DFT results

compound & space group & functional & remark & formation energy per atom [eV per atom] \\
\hline
WVS2Se2 & #156 & vdW-DF-C09 & doubtful: it includes the strain energy of another functional's geometry & -0.94 \\
FeNiGe2 & #31 & GGA-PBEsol & - & -0.25 \\